rhombohedral SrNiBr6 in No. 166
functional: SCAN
volume: 29.6 Å³/atom

orthorhombic AgAl in No. 62
functional: PBEsol
ρ: 6.667 g/cm^3
mean nearest-neighbour (NN) spacing: 2.672 Å
cell parameter a: 6.584 Å
b lattice parameter: 3.039 Å
c-axis lattice parameter: 6.714 Å
⟨dNN⟩ (Ag site, 10-fold coordination): 2.796 Å

orthorhombic NbRuMo4 in No. 35
functional: HSE06
N(E) within ~0.2 eV of EF: 0.489 states/eV per atom
spin polarisation near the Fermi level: 4.57 %
largest local magnetic moment (spin contribution): 1.324 Bohr magnetons

cubic Ca3GeO5 in No. 215
functional: HSE06
elastic constant C44: 45.68 GPa
Poisson's ratio (Voigt–Reuss–Hill average): 0.359
aggregate compressional wave velocity VP: 6.459 km s⁻¹
aggregate shear-wave velocity VS: 3.029 km s⁻¹
Debye temperature derived from elastic moduli: 416.8 K